Simulation summary

DFT-PBEsol run on ScHfS (space group P4/nmm) finished: resistivity–mean free path product in the basal plane = 11.88 10⁻¹⁶ Ω m², product of resistivity and electron mean free path along the c direction = 93.99 10⁻¹⁶ Ω m², polycrystalline Poisson's ratio ν (Hill average) = 0.293, aggregate compressional wave velocity V_P = 4.727 km s⁻¹, isotropic aggregate V_S = 2.558 km s⁻¹, elastic Debye temperature θ_D = 317.2 K
DFT (r2SCAN) run on LaYAgZn (space group P4mm) finished: resistivity–mean free path product in the basal plane = 14.21 10⁻¹⁶ Ω m², product of resistivity and electron mean free path along the c direction = 20.51 10⁻¹⁶ Ω m²
DFT-PBEsol run on TaNi2P2 (space group P-3m1) finished: resistivity–mean free path product in the basal plane = 11.13 10⁻¹⁶ Ω m², product of resistivity and electron mean free path along the c direction = 8.446 10⁻¹⁶ Ω m², polycrystalline Poisson's ratio ν (Hill average) = 0.357, aggregate compressional wave velocity V_P = 5.734 km s⁻¹, isotropic aggregate V_S = 2.701 km s⁻¹, elastic Debye temperature θ_D = 382.7 K
vdW-DF3-opt1 run on VPt (space group P4/mmm) finished: resistivity–mean free path product in the basal plane = 7.754 10⁻¹⁶ Ω m², product of resistivity and electron mean free path along the c direction = 9.759 10⁻¹⁶ Ω m²
DFT-PBEsol run on CuAu2Zn (space group P4/mmm) finished: resistivity–mean free path product in the basal plane = 7.939 10⁻¹⁶ Ω m², product of resistivity and electron mean free path along the c direction = 9.248 10⁻¹⁶ Ω m², polycrystalline Poisson's ratio ν (Hill average) = 0.408, aggregate compressional wave velocity V_P = 3.674 km s⁻¹, isotropic aggregate V_S = 1.446 km s⁻¹, elastic Debye temperature θ_D = 198.9 K
rMS-RPBEl run on palladium, ε_biax = +0.75% in the (111) plane finished: resistivity–mean free path product in the basal plane = 4.548 10⁻¹⁶ Ω m², product of resistivity and electron mean free path along the c direction = 4.004 10⁻¹⁶ Ω m², strain energy = 1.351 meV atom⁻¹, direction-averaged in-plane stress σ_ip (positive for tension) = 1.886 GPa
DFT (r2SCAN) run on La2NiZn (space group R3m) finished: resistivity–mean free path product in the basal plane = 16.79 10⁻¹⁶ Ω m², product of resistivity and electron mean free path along the c direction = 29.25 10⁻¹⁶ Ω m²
DFT (r2SCAN) run on titanium nitride, biaxially strained by +1.5% in the (001) plane, cell otherwise fixed finished: resistivity–mean free path product in the basal plane = 6.201 10⁻¹⁶ Ω m², product of resistivity and electron mean free path along the c direction = 6.057 10⁻¹⁶ Ω m², strain energy = 9.690 meV atom⁻¹, direction-averaged in-plane stress σ_ip (positive for tension) = 10.35 GPa
DFT-PBEsol run on NaCl-type cadmium selenide, biaxially strained by +2% in the (001) plane, cell otherwise fixed finished: resistivity–mean free path product in the basal plane = 53.29 10⁻¹⁶ Ω m², product of resistivity and electron mean free path along the c direction = 34.78 10⁻¹⁶ Ω m², strain energy = 8.599 meV atom⁻¹, direction-averaged in-plane stress σ_ip (positive for tension) = 2.926 GPa
DFT (LDA) run on zirconium monophosphide (space group R3m) finished: resistivity–mean free path product in the basal plane = 35.95 10⁻¹⁶ Ω m², product of resistivity and electron mean free path along the c direction = 79.89 10⁻¹⁶ Ω m²
DFT (r2SCAN) run on Hf2O (space group P-3m1) finished: resistivity–mean free path product in the basal plane = 23.55 10⁻¹⁶ Ω m², product of resistivity and electron mean free path along the c direction = 13.44 10⁻¹⁶ Ω m²
r2SCAN+SOC run on α-tantalum, biaxially strained by -1.5% in the (111) plane, cell otherwise fixed finished: resistivity–mean free path product in the basal plane = 4.244 10⁻¹⁶ Ω m², product of resistivity and electron mean free path along the c direction = 4.196 10⁻¹⁶ Ω m², strain energy = 12.07 meV atom⁻¹, direction-averaged in-plane stress σ_ip (positive for tension) = -7.147 GPa
DFT-PBEsol run on ScZr3Ge2 (space group P-4m2) finished: resistivity–mean free path product in the basal plane = 11.71 10⁻¹⁶ Ω m², product of resistivity and electron mean free path along the c direction = 24.42 10⁻¹⁶ Ω m², polycrystalline Poisson's ratio ν (Hill average) = 0.273, aggregate compressional wave velocity V_P = 5.471 km s⁻¹, isotropic aggregate V_S = 3.057 km s⁻¹, elastic Debye temperature θ_D = 376.8 K
DFT-PBEsol run on tetragonal diplatinum silicide, under uniaxial strain of +2% in the [001] direction, other dimensions fixed finished: resistivity–mean free path product in the basal plane = 16.88 10⁻¹⁶ Ω m², product of resistivity and electron mean free path along the c direction = 6.468 10⁻¹⁶ Ω m², strain energy = 5.331 meV atom⁻¹, σ (uniaxial, tension positive) = 5.445 GPa
DFT (r2SCAN) run on V2CGa (space group R-3m) finished: resistivity–mean free path product in the basal plane = 11.73 10⁻¹⁶ Ω m², product of resistivity and electron mean free path along the c direction = 11.51 10⁻¹⁶ Ω m²
SG4 run on TaRuGe (space group P-6m2) finished: resistivity–mean free path product in the basal plane = 13.74 10⁻¹⁶ Ω m², product of resistivity and electron mean free path along the c direction = 6.159 10⁻¹⁶ Ω m²
WC run on Al (space group Fm-3m), -2.4% uniaxial strain along [111] finished: resistivity–mean free path product in the basal plane = 4.854 10⁻¹⁶ Ω m², product of resistivity and electron mean free path along the c direction = 5.280 10⁻¹⁶ Ω m²
DFT-PBEsol run on Ti2AuAgAl2 (space group P-6m2) finished: resistivity–mean free path product in the basal plane = 28.63 10⁻¹⁶ Ω m², product of resistivity and electron mean free path along the c direction = 4.806 10⁻¹⁶ Ω m², polycrystalline Poisson's ratio ν (Hill average) = 0.304, aggregate compressional wave velocity V_P = 5.221 km s⁻¹, isotropic aggregate V_S = 2.772 km s⁻¹, elastic Debye temperature θ_D = 365.7 K
DFT (r2SCAN) run on LaCd2 (space group P6/mmm) finished: resistivity–mean free path product in the basal plane = 18.61 10⁻¹⁶ Ω m², product of resistivity and electron mean free path along the c direction = 8.329 10⁻¹⁶ Ω m²
DFT (r2SCAN) run on LaCu (space group P63/mmc) finished: resistivity–mean free path product in the basal plane = 12.79 10⁻¹⁶ Ω m², product of resistivity and electron mean free path along the c direction = 6.742 10⁻¹⁶ Ω m²
DFT-PBEsol run on Sc2HfGaC (space group P4/mmm) finished: resistivity–mean free path product in the basal plane = 22.41 10⁻¹⁶ Ω m², product of resistivity and electron mean free path along the c direction = 17.11 10⁻¹⁶ Ω m², polycrystalline Poisson's ratio ν (Hill average) = 0.188, aggregate compressional wave velocity V_P = 6.136 km s⁻¹, isotropic aggregate V_S = 3.803 km s⁻¹, elastic Debye temperature θ_D = 484.1 K
WC run on gold, +1.5% [111] uniaxial strain finished: resistivity–mean free path product in the basal plane = 8.446 10⁻¹⁶ Ω m², product of resistivity and electron mean free path along the c direction = 8.551 10⁻¹⁶ Ω m²
DFT (r2SCAN) run on SbCu (space group P63/mmc) finished: resistivity–mean free path product in the basal plane = 9.018 10⁻¹⁶ Ω m², product of resistivity and electron mean free path along the c direction = 7.742 10⁻¹⁶ Ω m²
DFT (LDA) run on tetragonal TiIr finished: resistivity–mean free path product in the basal plane = 7.040 10⁻¹⁶ Ω m², product of resistivity and electron mean free path along the c direction = 5.084 10⁻¹⁶ Ω m²